Task: estimate the HSE06 hybrid DFT result for Te<sub>As</sub><sup>0</sup> (site 2 of 2) in triclinic La<sub>6</sub>BiAs<sub>3</sub>Te<sub>2</sub> [P-1, No. 2] (36-atom cell).
Answer: density of states within about 0.4 eV of the Fermi level 0.332 states/eV per atom

Q: What does PBEsol+SOC give for rhombohedral W<sub>6</sub>Fe<sub>7</sub> [R-3m, No. 166] (remark: doubtful)?
A: The net moment is 0.30 μB/atom.

Q: What does GGA-PBEsol give for the trigonal Ti<sub>2</sub>Ni<sub>3</sub>Cu (11-20) surface [P-3m1, No. 164] (8.3 Å film)?
A: The work function is 4.30 eV.

Task: estimate the HSE06 hybrid DFT result for Pd<sub>Te</sub><sup>0</sup> (site 1 of 5) in triclinic Zr<sub>2</sub>Pd<sub>3</sub>Te<sub>10</sub> [P-1, No. 2] (30-atom cell, from the pure elements) (remark: doubtful: it includes the strain energy of another functional's geometry).
Answer: defect formation energy 0.30 eV

Task: estimate the HSE06 hybrid DFT result for the (11-20) surface of LiUO3 [R3c] (10.8 Å film).
Answer: ionization energy 5.73 eV

Task: estimate the r²SCAN+rVV10 result for Si<sub>Se</sub> (site 1 of 3) in monoclinic HfSe<sub>3</sub> [P2<sub>1</sub>/m, No. 11] (2.78% Si).
Answer: computed gap between filled and empty levels 0.000 eV

Task: estimate the EAM (force field) result for A15 Ta<sub>3</sub>Pt.
Answer: shear modulus (Hill average) 51.15 GPa, Young's modulus (Hill average) 140.0 GPa, elastic constant C11 301.0 GPa, elastic constant C12 115.0 GPa, elastic constant C44 33.49 GPa and highest zone-centre vibration of the computed cell 213.5 cm⁻¹

Q: What does GGA-PBEsol give for monoclinic FePt<sub>2</sub>Ni<sub>8</sub> [C2/m, No. 12]?
A: The lattice constant a is 12.84 Å, the lattice constant b is 3.585 Å, the lattice constant c is 5.672 Å, the density is 12.11 g/cm³, the mean distance to the nearest neighbour is 2.449 Å and the β of the conventional cell is 106.0 °.

Q: What does r2SCAN meta-GGA give for trigonal ZrTiVN<sub>3</sub> [P3m1, No. 156]?
A: The energy of formation is -1.65 eV/atom.

Task: estimate the GGA-PBEsol result for Sb<sub>Se</sub> in a sheet of ordered SnS<sub>1.5</sub>Se<sub>0.5</sub> (1 in 6).
Answer: computed gap between filled and empty levels 0.158 eV

Task: estimate the r2SCAN meta-GGA result for an isolated sheet of Ta<sub>5</sub>Se<sub>2</sub>.
Answer: work function 3.87 eV

Q: What does r2SCAN meta-GGA give for the trigonal CoNi<sub>2</sub>Cu<sub>2</sub> (10-10) surface [P-3m1, No. 164] (8.6 Å film)?
A: The net moment is 0.66 μB/atom.

Task: estimate the vdW-DF2 result for tetragonal NbSi<sub>4</sub>C<sub>5</sub> [I-4m2, No. 119].
Answer: density of states within about 0.4 eV of the Fermi level 0.310 states/eV per atom

Q: What does SCAN give for VGeO4 [I41md]?
A: The energy of formation is -2.27 eV/atom.

Task: estimate the rVV10 result for vanadium incorporated on the Nb sublattice (4-fold site) in monoclinic Nb<sub>2</sub>W<sub>2</sub>S<sub>5</sub>Te<sub>3</sub> [Pm, No. 6] (1 in 4).
Answer: density of states within about 0.4 eV of the Fermi level 0.394 states/eV per atom, spin polarisation near the Fermi level -9.16 %, net spin moment of the cell 2.213 μB and largest spin moment on one atom 1.160 μB

Task: estimate the v2-sregTM result for SrRuNiSi2 [I-4m2].
Answer: computed band gap 0.00 eV

Task: estimate the r²SCAN+SOC result for the orthorhombic ScTa<sub>2</sub>Ru (010) surface [Immm, No. 71] (9.0 Å film) (remark: doubtful: it includes the strain energy of another functional's geometry).
Answer: surface energy 2.19 J/m2

Task: estimate the r²SCAN+rVV10 result for Sr3Cu2Ga7 [C2/m].
Answer: density of states within about 0.4 eV of the Fermi level 0.369 states/eV per atom

Task: estimate the N12 result for H<sub>i</sub><sup>0</sup> in monoclinic Ba<sub>2</sub>Pd<sub>6</sub>AlB [C2/m, No. 12] (30-atom cell).
Answer: density of states within about 0.4 eV of the Fermi level 0.427 states/eV per atom

Q: What does GGA-PBEsol give for Ta3Si5C8 [P3m1]?
A: The density of states within about 0.4 eV of the Fermi level is 0.312 states/eV per atom, the shear modulus (Hill average) is 99.64 GPa, the Young's modulus (Hill average) is 258.4 GPa, the elastic constant C11 is 408.5 GPa, the elastic constant C12 is 118.2 GPa and the elastic constant C13 is 106.2 GPa.

Task: estimate the optB86b-vdW result for monoclinic RaS<sub>2</sub> [C2/c, No. 15] (remark: doubtful: it includes the strain energy of another functional's geometry).
Answer: energy of formation -1.55 eV/atom

Task: estimate the r2SCAN meta-GGA result for monoclinic BaSrPbS<sub>4</sub> [P2<sub>1</sub>/m, No. 11].
Answer: volume 29.5 Å³/atom

Q: What does r2SCAN meta-GGA give for Hf<sub>Cu</sub> in chalcopyrite CuGaS<sub>2</sub> (1 in 8) (remark: doubtful: the moment doesn't fit the electron count, so bands are partly filled on this k-mesh)?
A: The net spin moment of the cell is 1.594 μB and the largest spin moment on one atom is 0.665 μB.

Task: estimate the HSE06 hybrid DFT result for Se substituting for Te in rock-salt GaTe [Fm-3m] (1 in 16).
Answer: substitution energy -0.17 eV

Task: estimate the r2SCAN meta-GGA result for an isolated sheet of Ta<sub>2</sub>MoS<sub>5</sub>Se.
Answer: lattice constant a 5.751 Å, lattice constant b 9.949 Å and height between the outermost atoms 3.257 Å

Task: estimate the r2SCAN meta-GGA result for Al substituting for In in CrPd6In [Pmmm] (1 in 4).
Answer: density of states within about 0.4 eV of the Fermi level 0.851 states/eV per atom, net spin moment of the cell 0.001 μB and largest spin moment on one atom 3.405 μB

Task: estimate the vdW-DF2 result for melilite-type Ba<sub>2</sub>CuGe<sub>2</sub>O<sub>7</sub> (remark: doubtful: it includes the strain energy of another functional's geometry).
Answer: energy of formation -2.19 eV/atom

Q: What does DFT-LDA give for Si<sub>Ga</sub> in orthorhombic In<sub>3</sub>GaN<sub>2</sub>As<sub>2</sub> [Amm2, No. 38] (1 in 4)?
A: The density of states within about 0.4 eV of the Fermi level is 0.107 states/eV per atom.

Task: estimate the r2SCAN meta-GGA result for monoclinic Al<sub>2</sub>PN [Cm, No. 8] (remark: doubtful).
Answer: mean electron mass 0.41 m_e

Task: estimate the r2SCAN meta-GGA result for LuSc5Hf2N8 [Immm].
Answer: energy of formation -2.21 eV/atom

Q: What does GFN1-xTB (tight binding) give for rhombohedral B<sub>2</sub>NP [R3m, No. 160]?
A: The computed widest gap near the Fermi level is 1.285 eV and the computed gap between filled and empty levels is 1.285 eV.

Q: What does r2SCAN meta-GGA give for the tetragonal Mo<sub>2</sub>IrNiGe<sub>2</sub> (001) surface [P-4m2, No. 115] (6.3 Å film)?
A: The work function is 4.18 eV.